Crystal  Symmetry  Theory  Remark  Pugh ratio (K/G)  Speed of longitudinal sound waves [km/s]  Transverse elastic wave velocity v_t [km/s]  Mean acoustic wave velocity [km/s]  Θ_D [K]  Minimum lattice thermal conductivity [W/(m·K)]  experimental value
Ga2Nb2Zr  P4/mbm  DFT (r2SCAN)  metallic, and in good metals electrons carry most of the heat  1.55  6.07  3.58  3.96  453  1.1  -
In3Y2Ge3  Pmmm  DFT (r2SCAN)  metallic, and in good metals electrons carry most of the heat  2.76  3.86  1.91  2.14  227  0.54  -
C4H10N4Si  P21  r2SCAN+rVV10  -  2.86  3.26  1.59  1.79  248  0.78  -
C11H10N2O5  P-1  r2SCAN+rVV10  -  2.68  3.71  1.85  2.08  295  0.94  -
alpha-SnO  P4/nmm  r2SCAN+rVV10  -  1.55  3.63  2.14  2.37  274  0.66  Debye temperature 229 K (for Sn, Mössbauer Debye temperature of Sn site, Mössbauer spectroscopy)
monoclinic W3Gd2O12  -  DFT (r2SCAN)  -  2.04  4.10  2.23  2.49  309  0.83  -
CuPt9Mg2  P4/mmm  DFT (r2SCAN)  metallic, and in good metals electrons carry most of the heat  2.71  4.32  2.15  2.41  292  0.79  -
SnLa6P4  Cmcm  r2SCAN+rVV10  metallic, and in good metals electrons carry most of the heat  1.97  4.47  2.46  2.74  263  0.54  -
Ir3Si4  Pnma  DFT (r2SCAN)  metallic, and in good metals electrons carry most of the heat  2.00  5.67  3.11  3.46  423  1.1  -
Rh4Sr3Ge4  I-43m  DFT (r2SCAN)  metallic, and in good metals electrons carry most of the heat  2.32  4.78  2.50  2.80  303  0.72  -
MgCoO(PO4)  P-1  r2SCAN+U  -  1.89  7.71  4.29  4.78  643  1.8  -
OsSe2Br12  C2/m  r2SCAN+rVV10  -  2.32  2.03  1.06  1.19  113  0.24  -
Hf2S3  Cc  DFT (r2SCAN)  metallic, and in good metals electrons carry most of the heat  1.60  4.66  2.72  3.02  332  0.76  -
Pd3LaGe  I4mm  DFT (r2SCAN)  metallic, and in good metals electrons carry most of the heat  3.50  4.27  1.94  2.19  243  0.63  -
OsInBa2O6  Fm-3m  DFT (r2SCAN)  -  1.86  5.87  3.29  3.66  452  1.2  -
Pd2S3  Cmcm  r2SCAN+rVV10  -  2.04  3.52  1.92  2.14  235  0.56  -